First-principles data

CaYAuGe (F-43m), (110)-oriented surface, 5.0 Å thick film / PBEsol / conduction band minimum below the vacuum level 2.93 eV
RbSnInCl₆ (P312), (11-20)-oriented surface, 3.5 Å thick film / MS1 / VBM depth below vacuum 6.93 eV
Hf2TiTe6 (P-3m1), neutral Ti vacancy, 36-atom cell, from the pure elements / PET-OMat-S (machine-learned potential) (remark: doubtful: it includes the strain energy of another functional's geometry) / formation energy E_f 3.32 eV
Sc₆Ga₂N (Fm-3m), (111)-oriented surface, 10.0 Å thick film / HSEsol / computed E_gap 0.00 eV
LaCu3P2 (C2/m) / r2SCAN (remark: without LO-TO splitting) / top zone-centre optical mode 343 cm^-1
FeCo₅Pd (R3m), (11-20)-oriented surface, 5.1 Å thick film / PBEsol / magnetization M 1.68 μ_B/atom
K₂NaCoN₆O₁₂ (Fm-3), neutral Vac_N, 44 atoms/cell / sX-LDA / computed largest energy gap near the Fermi level 3.013 eV / computed highest occupied to lowest unoccupied eigenvalue gap 3.013 eV / net μ_spin per cell 1 Bohr magnetons / highest spin magnetic moment among all atomic sites 0.598 Bohr magnetons
WRh₂ (I4₁/amd) / PBEsol / computed E_gap 0.00 eV
L12 Mg₃In / r2SCAN-L / mean density of states in a window of roughly ±0.4 eV centred on EF 0.387 states/eV per atom
WMoTe₄ (Cmm2) / HSE06 (remark: doubtful: it includes the strain energy of another functional's geometry) / E_form -0.22 eV/atom
wolframite-type NiMoO₄, Rh_Mo, 1/8 substitution / PBEsol (remark: not the ground state; doubtful: it includes the strain energy of another functional's geometry) / substitutional energy 5.58 eV
Ag₃TaSSe₃ (R3m), Au_Ag, 1/12 substitution / r2SCAN-L / computed largest energy gap near the Fermi level 1.577 eV / computed highest occupied to lowest unoccupied eigenvalue gap 1.577 eV
Sc2InAl2N5 (Imm2), (010) surface, 6.6 Å film / r2SCAN / computed E_gap 1.93 eV
YAl (Pm-3m), (110) surface, 7.6 Å film / r2SCAN / mean nearest-neighbour distance 3.120 angstrom / slab thickness between the outermost nuclei 5.258 angstrom / min. internuclear distance 3.119 angstrom
MnBiO₄ (I4₁/amd), (110)-oriented surface, 5.1 Å thick film / LDA / highest spin magnetic moment among all atomic sites 1.760 Bohr magnetons
Pt5Se6Te4 (P-1), As substituting for Se (site 2 of 3), 1 in 12 / BEEF-vdW / mean density of states in a window of roughly ±0.4 eV centred on EF 0.337 states/eV per atom
KLiS (P4/nmm), (100)-oriented surface, 17.1 Å thick film / r2SCAN / VBM depth below vacuum 4.26 eV
TiTaB₃ (Cmcm), (001)-oriented surface, 9.2 Å thick film / r2SCAN / mean nearest-neighbour distance 1.986 angstrom / slab thickness between the outermost nuclei 7.703 angstrom / min. internuclear distance 1.716 angstrom
Zn5S2Te3 (I-4m2) / PBEsol / mh* (harmonic average over directions) 0.233 m_0 / VRH shear modulus G 26.82 GPa / E_Hill 69.95 GPa / stiffness matrix element C11 104.3 GPa / stiffness matrix element C12 29.32 GPa
La₃AlGa₃ (Imm2) / PBEsol / E_form -0.59 eV/atom
LaCu₃Ga₄ (P4/mmm), neutral Hᵢ, 32-atom cell, μi = μi(pure element) / PET-MAD-S 1.6 (machine-learned potential) / formation energy E_f -0.17 eV
BaNiF₆, (11-20)-oriented slab, ca. 11 Å thick, outermost fluorine exchanged for chlorine / HSE06 (remark: doubtful: the run may have ended in a false, metastable or unconverged electronic or spin state) / computed E_gap 0.00 eV
Ti₄C₂GeSn (P-6m2), (11-20)-oriented surface, 7.8 Å thick film / r2SCAN+rVV10 / mean density of states in a window of roughly ±0.2 eV centred on EF 0.502 states/eV per atom
W2S3Te (P2/m), sheet, 3 layers / r2SCAN+D3(BJ)-ATM+SOC / cleavage energy 0.35 J m-2
CrO2F2 (P21/c), S substituting for O (site 1 of 2), 1 in 16 / vdW-DF-cx (remark: doubtful: a label or description may not fit the structure that was computed) / computed largest energy gap near the Fermi level 1.378 eV / computed highest occupied to lowest unoccupied eigenvalue gap 1.378 eV
LaRhGeO (P4/nmm), (100)-oriented surface, 4.1 Å thick film / WC (remark: doubtful: it includes the strain energy of another functional's geometry) / surface energy per unit area 1.27 J m-2
WPtNi2 (I-4m2) / PBEsol+DMFT / maximum PM-phase persistent d-shell moment 0.050 Bohr magnetons / maximum equal-time d-shell moment 1.041 Bohr magnetons / mass enhancement factor 1.162
SeS₂ (P1), Ga_Se (site 1 of 2), 1/12 substitution / rVV10 / a 4.429 angstrom / b-axis length 6.314 angstrom / unit-cell parameter c 6.160 angstrom / mean dopant–neighbour distance over the 2 closest atoms 2.518 angstrom / volumetric strain based on volume per atom -1.443 %
Rh₂ZnGe (Fm-3m), (110)-oriented surface, 6.3 Å thick film / optB88-vdW / WF 5.00 eV
VPO₄F (C2/c), Fe_V, 1/4 substitution / r2SCAN / computed highest occupied to lowest unoccupied eigenvalue gap 0.000 eV
TaPtGe (Pnma) / LAK (remark: doubtful: it includes the strain energy of another functional's geometry) / E_form -0.41 eV/atom
Mg5VRh6 (Cmmm), (010) surface, 6.5 Å film / rev-vdW-DF2 / WF 4.33 eV